First-principles data

GW (G0W0@PBE) run on monoclinic NbTaO5 (Pm, monoclinic), -0.75% uniaxial deformation along [100] finished: calculated lowest direct band-gap energy E_dir = 3.587 eV
PBEsol+D3 run on cubic Cu2Se (Pn-3m, cubic), under an applied pressure of 1.5 GPa finished: calculated lowest direct band-gap energy E_dir = 1.667 eV [experiment: Cu2Se (fluorite, Fm-3m) at ambient pressure: band gap = 1.2 eV (300 K, direct, uncertain)]
RPBE run on Na2TeO3 (Pma2), +0.75% uniaxial strain along [100] finished: calculated lowest direct band-gap energy E_dir = 3.243 eV
PBE+D3(BJ) run on monoclinic In3TeSeS (Cm, monoclinic), +2% (100) biaxial strain, out-of-plane dimension fixed finished: calculated lowest direct band-gap energy E_dir = 0.351 eV
GW (G0W0@PBE) run on trigonal ZrSSe (P3m1, trigonal) finished: calculated lowest direct band-gap energy E_dir = 2.029 eV
PBEsol+D3(BJ) run on post-perovskite Ga2O3 finished: calculated lowest direct band-gap energy E_dir = 1.185 eV [experiment: Ga2O3 (β, monoclinic, C2/m): smallest direct gap = 4.76 eV]
DFT-PBEsol run on orthorhombic Al2GaAs2Sb (Imm2, orthorhombic) finished: calculated lowest direct band-gap energy E_dir = 1.037 eV
DFT-HSE06 run on SC16 AlAs finished: calculated lowest direct band-gap energy E_dir = 1.018 eV [experiment: AlAs (F-43m): smallest direct gap = 3.02 eV]
DFT-r2SCAN run on triclinic NbTaLi8K2O10 (P1, triclinic) finished: calculated lowest direct band-gap energy E_dir = 4.549 eV
DFT-HSE06 run on trigonal GeIn2Sb2Te7 (P3m1, trigonal), at the lattice parameters of GeBi2Sb2Te7 finished: calculated lowest direct band-gap energy E_dir = 0.865 eV
GW (G0W0@PBE) run on tetragonal PbCsI2Br (P4/mmm, tetragonal), under an applied pressure of 4 GPa finished: calculated lowest direct band-gap energy E_dir = 1.161 eV
DFT-r2SCAN run on chalcopyrite GaCuS2 (I-42d, tetragonal), +2.4% (100) biaxial strain, out-of-plane dimension fixed finished: calculated lowest direct band-gap energy E_dir = 1.005 eV [experiment: unstrained GaCuS2 (I-42d): band gap = 2.4 eV]